When tetragonal Co5Al4Si in #123 is calculated with PBEsol, the formation energy is -0.62 eV per atom.
When Hf2CuGa in Fm-3m is calculated with LDA (remark: doubtful), the mean Fermi velocity is 3.047 10⁵ m/s.
When Ti2Pt3Ga in P4/mmm is calculated with r2SCAN, the density is 13.40 g/cm³, the mean distance to the nearest neighbour is 2.727 Å, the lattice constant a is 3.349 Å, the lattice constant c is 8.290 Å and the mean distance from the Pt site to its 8 nearest neighbours is 2.742 Å.
When cubic CrMn2Ni in #225 (under biaxial strain of +2.4% in the (001) plane) is calculated with LDA (remark: doubtful), the volume is 10.8 Å³ per atom.
When orthorhombic BaCaIrAgN in #74 (under biaxial strain of +1% in the (001) plane) is calculated with HSE06, the density of states within about 0.2 eV of the Fermi level is 0.368 states/eV per atom, the energy relative to the unstrained cell is 2.829 meV/atom and the mean in-plane stress, positive in tension is 1.986 GPa.
We ran LDA on AlGaO2Cl2 in Pmm2 and found that its mean electron effective mass is 0.43 electron masses.
We ran PBEsol on orthorhombic Ti3Si in #59 and found that its resistivity at 300 K is 65.8 μΩ cm.
We ran HISS on rhombohedral Pb3ZnS2Se2 in #160 (lattice fixed to that of Pb3CdS2Se2) and found that its theoretical band gap is 1.36 eV.
When monoclinic CrWCl2F4 in #12 is calculated with HSE06 (remark: doubtful), the theoretical band gap is 1.15 eV.
When InHI in Immm is calculated with r2SCAN (remark: doubtful: it relaxed to a cell whose proportions differ from the given one's by over 8%), the formation energy is -0.40 eV per atom.
We ran PBEsol+DMFT on BaNi2Cd in R-3m and found that its theoretical band gap is 0.00 eV.
We ran HSE06 on TiNbMoGe in P4mm and found that its lowest optical phonon at the zone centre (negative if imaginary) is 161.8 cm⁻¹.